DFT results

* CsCdAsBr6 [P312]: r2SCAN+rVV10 4p-projected electron count per As site in the occupied bands 2.4, 4p-projected electron count per Br site in the occupied bands 5.5, band center ε_4p − E_VBM of occupied Br states -1.48 eV
* Sn3GaSc2 [I4_1/amd]: r2SCAN 3d-projected electron count per Sc site in the occupied bands 2.0, band center ε_3d − E_F of occupied Sc states -1.62 eV, 4s-projected electron count per Ga site in the occupied bands 1.3, band center ε_4s − E_F of occupied Ga states -5.84 eV, 4p-projected electron count per Ga site in the occupied bands 2.1, band center ε_4p − E_F of occupied Ga states -3.31 eV
* ZnNi4La2P3 [P-4m2]: r2SCAN 3d-projected electron count per Zn site in the occupied bands 9.9, band center ε_3d − E_F of occupied Zn states -7.77 eV, 3p-projected electron count per P site in the occupied bands 3.9, band center ε_3p − E_F of occupied P states -4.20 eV
* Sn3In4Ca2 [C2/m]: r2SCAN 5s-projected electron count per In site in the occupied bands 1.4, band center ε_5s − E_F of occupied In states -4.84 eV, 5p-projected electron count per In site in the occupied bands 2.0, band center ε_5p − E_F of occupied In states -3.05 eV, 5s-projected electron count per Sn site in the occupied bands 1.6, band center ε_5s − E_F of occupied Sn states -6.67 eV
* SrMn3O(PO4)3 [P21/m]: r2SCAN+U 3d-projected electron count per Mn site in the occupied bands 4.9, band center ε_3d − E_VBM of occupied Mn states -3.63 eV, 3p-projected electron count per P site in the occupied bands 1.0, band center ε_3p − E_VBM of occupied P states -5.74 eV, 2p-projected electron count per O site in the occupied bands 5.1, band center ε_2p − E_VBM of occupied O states -3.52 eV
* Pa2Sr2O5Se2 [I4/mmm]: r2SCAN 6d-projected electron count per Pa site in the occupied bands 1.7, band center ε_6d − E_VBM of occupied Pa states -4.08 eV, 5f-projected electron count per Pa site in the occupied bands 1.5, band center ε_5f − E_VBM of occupied Pa states -2.82 eV, 2p-projected electron count per O site in the occupied bands 4.7, band center ε_2p − E_VBM of occupied O states -3.37 eV
* Al5Au3La2 [Ibam]: r2SCAN 5d-projected electron count per La site in the occupied bands 2.3, band center ε_5d − E_F of occupied La states -2.18 eV, 4f-projected electron count per La site in the occupied bands 0.1, band center ε_4f − E_F of occupied La states -1.83 eV, 5d-projected electron count per Au site in the occupied bands 9.5, band center ε_5d − E_F of occupied Au states -5.49 eV
* InZnPd2 [Fm-3m]: r2SCAN 4d-projected electron count per Pd site in the occupied bands 9.5, band center ε_4d − E_F of occupied Pd states -3.30 eV, 3d-projected electron count per Zn site in the occupied bands 10, band center ε_3d − E_F of occupied Zn states -7.57 eV, 5s-projected electron count per In site in the occupied bands 1.2, band center ε_5s − E_F of occupied In states -6.64 eV
* Ti2Sc2O5S2 [I4/mmm]: r2SCAN 3d-projected electron count per Sc site in the occupied bands 1.4, band center ε_3d − E_VBM of occupied Sc states -3.10 eV, 3d-projected electron count per Ti site in the occupied bands 2.0, band center ε_3d − E_VBM of occupied Ti states -5.46 eV, 2p-projected electron count per O site in the occupied bands 4.9, band center ε_2p − E_VBM of occupied O states -4.62 eV
* VLiRb2Te4 [Fddd]: r2SCAN+rVV10 4p-projected electron count per Rb site in the occupied bands 6.0, band center ε_4p − E_VBM of occupied Rb states -11.14 eV, 3d-projected electron count per V site in the occupied bands 3.8, band center ε_3d − E_VBM of occupied V states -1.94 eV, 5s-projected electron count per Te site in the occupied bands 1.8, band center ε_5s − E_VBM of occupied Te states -10.25 eV
* PbTlCd2Eu4 [P4/mmm]: r2SCAN 5d-projected electron count per Eu site in the occupied bands 1.6, band center ε_5d − E_F of occupied Eu states -2.15 eV, 4f-projected electron count per Eu site in the occupied bands 6.9, band center ε_4f − E_F of occupied Eu states -0.39 eV, 4d-projected electron count per Cd site in the occupied bands 9.9, band center ε_4d − E_F of occupied Cd states -9.12 eV
* NiTiSnS3 [P21/m]: r2SCAN 3d-projected electron count per Ni site in the occupied bands 8.9, band center ε_3d − E_VBM of occupied Ni states -1.99 eV, 3d-projected electron count per Ti site in the occupied bands 2.7, band center ε_3d − E_VBM of occupied Ti states -3.39 eV, 5s-projected electron count per Sn site in the occupied bands 1.9, band center ε_5s − E_VBM of occupied Sn states -6.38 eV
* NiSr2TeO6 [I4/m]: r2SCAN+U 3d-projected electron count per Ni site in the occupied bands 8.2, band center ε_3d − E_VBM of occupied Ni states -2.53 eV, 5s-projected electron count per Te site in the occupied bands 0.7, band center ε_5s − E_VBM of occupied Te states -9.26 eV, 5p-projected electron count per Te site in the occupied bands 1.2, band center ε_5p − E_VBM of occupied Te states -5.33 eV
* Co3Sm2Ge5 [Ibam]: r2SCAN 5d-projected electron count per Sm site in the occupied bands 2.4, band center ε_5d − E_F of occupied Sm states -2.90 eV, 3d-projected electron count per Co site in the occupied bands 8.0, band center ε_3d − E_F of occupied Co states -1.65 eV, 4s-projected electron count per Ge site in the occupied bands 1.4, band center ε_4s − E_F of occupied Ge states -8.92 eV
* CuNi2Mg2 [P4/mbm]: r2SCAN 3d-projected electron count per Ni site in the occupied bands 9.1, band center ε_3d − E_F of occupied Ni states -1.84 eV, 3d-projected electron count per Cu site in the occupied bands 9.8, band center ε_3d − E_F of occupied Cu states -3.02 eV
* La3Ni2Al2 [Pbcm]: r2SCAN 3p-projected electron count per Al site in the occupied bands 2.2, band center ε_3p − E_F of occupied Al states -1.80 eV
* SnIn5La2 [Pbam]: r2SCAN 5p-projected electron count per In site in the occupied bands 1.8, band center ε_5p − E_F of occupied In states -2.62 eV, 5s-projected electron count per Sn site in the occupied bands 1.4, band center ε_5s − E_F of occupied Sn states -7.02 eV, 5p-projected electron count per Sn site in the occupied bands 2.4, band center ε_5p − E_F of occupied Sn states -2.35 eV
* Cu3NiLa4 [Pmm2]: r2SCAN 5d-projected electron count per La site in the occupied bands 2.4, band center ε_5d − E_F of occupied La states -1.72 eV, 4f-projected electron count per La site in the occupied bands 0.2, band center ε_4f − E_F of occupied La states -1.53 eV, 3d-projected electron count per Ni site in the occupied bands 8.9, band center ε_3d − E_F of occupied Ni states -1.73 eV
* Ag6MgCa [Pmm2]: r2SCAN 4d-projected electron count per Ag site in the occupied bands 9.9, band center ε_4d − E_F of occupied Ag states -5.01 eV
* C12H22CdN4O14 [P-1]: r2SCAN+rVV10 2p-projected electron count per C site in the occupied bands 2.4, band center ε_2p − E_VBM of occupied C states -5.24 eV, 2p-projected electron count per O site in the occupied bands 4.8, band center ε_2p − E_VBM of occupied O states -3.43 eV
* Y2Ta4In3C3 [C2/c]: r2SCAN 4d-projected electron count per Y site in the occupied bands 2.1, band center ε_4d − E_F of occupied Y states -2.82 eV, 5d-projected electron count per Ta site in the occupied bands 3.8, band center ε_5d − E_F of occupied Ta states -3.20 eV, 5s-projected electron count per In site in the occupied bands 1.0, band center ε_5s − E_F of occupied In states -6.51 eV
* La4Ba2Sb3N2 [I4/mmm]: r2SCAN+rVV10 5s-projected electron count per Sb site in the occupied bands 1.6, band center ε_5s − E_F of occupied Sb states -8.97 eV, 5p-projected electron count per Sb site in the occupied bands 4.1, band center ε_5p − E_F of occupied Sb states -2.14 eV, 2p-projected electron count per N site in the occupied bands 4.0, band center ε_2p − E_F of occupied N states -2.41 eV
* GaZnAgPd [F-43m]: r2SCAN 4s-projected electron count per Ga site in the occupied bands 1.3, band center ε_4s − E_F of occupied Ga states -7.24 eV, 4p-projected electron count per Ga site in the occupied bands 2.8, band center ε_4p − E_F of occupied Ga states -3.70 eV
* RuTcTi2 [Fm-3m]: r2SCAN 3d-projected electron count per Ti site in the occupied bands 2.8, band center ε_3d − E_F of occupied Ti states -1.95 eV, 4d-projected electron count per Tc site in the occupied bands 6.3, band center ε_4d − E_F of occupied Tc states -1.87 eV, 4d-projected electron count per Ru site in the occupied bands 7.4, band center ε_4d − E_F of occupied Ru states -2.44 eV
* MgSrBaAsP [Cmc2_1]: r2SCAN+rVV10 5p-projected electron count per Ba site in the occupied bands 6.0, band center ε_5p − E_VBM of occupied Ba states -13.09 eV, 4s-projected electron count per As site in the occupied bands 1.8, band center ε_4s − E_VBM of occupied As states -9.37 eV, 4p-projected electron count per As site in the occupied bands 5.0, band center ε_4p − E_VBM of occupied As states -1.24 eV
* thorium selenite (Th(SeO3)2) [Pna2_1]: r2SCAN 2p-projected electron count per O site in the occupied bands 4.8, band center ε_2p − E_VBM of occupied O states -2.50 eV
* InTe2Se [P2_1/m]: r2SCAN+rVV10 5s-projected electron count per In site in the occupied bands 1.2, band center ε_5s − E_F of occupied In states -5.94 eV, 5p-projected electron count per In site in the occupied bands 1.6, 5s-projected electron count per Te site in the occupied bands 1.9, band center ε_5s − E_F of occupied Te states -11.46 eV, 5p-projected electron count per Te site in the occupied bands 4.0
* Rh4La2SrAs4 [Pmmm]: r2SCAN 5d-projected electron count per La site in the occupied bands 2.0, band center ε_5d − E_F of occupied La states -2.74 eV, 4f-projected electron count per La site in the occupied bands 0.2, band center ε_4f − E_F of occupied La states -1.80 eV, 4d-projected electron count per Rh site in the occupied bands 8.4, band center ε_4d − E_F of occupied Rh states -2.43 eV
* Zn6PdIr2 [P-31m]: r2SCAN 5d-projected electron count per Ir site in the occupied bands 8.5, band center ε_5d − E_F of occupied Ir states -2.62 eV, 4d-projected electron count per Pd site in the occupied bands 9.6, band center ε_4d − E_F of occupied Pd states -3.31 eV, 3d-projected electron count per Zn site in the occupied bands 10, band center ε_3d − E_F of occupied Zn states -7.71 eV
* CeLa3O4Se3 [Amm2]: r2SCAN 5d-projected electron count per La site in the occupied bands 1.2, band center ε_5d − E_F of occupied La states -4.87 eV, 4f-projected electron count per La site in the occupied bands 0.2, band center ε_4f − E_F of occupied La states -4.12 eV, 5d-projected electron count per Ce site in the occupied bands 1.3, band center ε_5d − E_F of occupied Ce states -4.86 eV
* Eu2Li6P5 [I4/mmm]: r2SCAN 5d-projected electron count per Eu site in the occupied bands 1.7, 4f-projected electron count per Eu site in the occupied bands 6.8, band center ε_4f − E_F of occupied Eu states -0.52 eV, 3p-projected electron count per P site in the occupied bands 4.1, band center ε_3p − E_F of occupied P states -2.58 eV
* AuAgI6 [P-1]: r2SCAN+rVV10 4d-projected electron count per Ag site in the occupied bands 9.9, band center ε_4d − E_VBM of occupied Ag states -2.86 eV, 5d-projected electron count per Au site in the occupied bands 9.4, band center ε_5d − E_VBM of occupied Au states -4.58 eV, 5p-projected electron count per I site in the occupied bands 5.1, band center ε_5p − E_VBM of occupied I states -2.41 eV